Br2MnN2V (P-6m2, hexagonal); r2SCAN; DOS near E_F (about ±0.2 eV): 0.354 states/eV per atom; electron spin polarization in an energy window around E_F: 72.21 %; maximum atom-resolved spin moment: 4.379 μB
BrPSr (I4mm, tetragonal), on the lattice of SrPCl; PBEsol; DOS near E_F (about ±0.2 eV): 0.183 states/eV per atom; mean magnitude of the group velocity on the Fermi surface: 2.485 10⁵ m/s
WReS3Se, sheet; LDA; DOS near E_F (about ±0.2 eV): 0.477 states/eV per atom
AgAl3Cu (Cm, monoclinic), +2.4% uniaxial strain along [100]; RPBE+D3; DOS near E_F (about ±0.2 eV): 0.328 states/eV per atom
CoPtSi4 (P4/mmm, tetragonal); revTPSS; DOS near E_F (about ±0.2 eV): 0.205 states/eV per atom
cubic O3SrV; SCAN; DOS near E_F (about ±0.2 eV): 0.289 states/eV per atom
LaNiSi (I41md), -1% biaxial strain in the (001) plane; LDA; DOS near E_F (about ±0.2 eV): 0.733 states/eV per atom; energy relative to the unstrained structure: 1.891 meV atom⁻¹; ⟨σ_∥⟩ (tension positive): -1.612 GPa
GeN4Si2Zn (I-4, tetragonal), at 6 GPa; PBEsol; DOS near E_F (about ±0.2 eV): 0.097 states/eV per atom